Calculated properties

double perovskite MgLa$_{2}$GeO$_{6}$, erbium-for-lanthanum substitution by r²SCAN with HSE06 band edges -> zero-phonon energy for electron capture at a centre of charge +1 5.33 eV, Franck-Condon shift d$_{FC}$ for capture of an electron by a center of charge +1 1.35 eV, average phonon energy for electron capture in charge state +1 56 meV, lower bound to the Huang-Rhys S factor for electron capture at a centre in charge state +1 23.9, classical electron capture barrier ΔE$_{b}$ (initial charge +1) 2.93 eV, free-to-bound emission peak (radiative electron capture, initial q = +1) 3.98 eV